The (010) surface of P4N6O (space group Pnnm) (3.4 Å film) was studied in r2SCAN, where its IP equals 6.10 eV.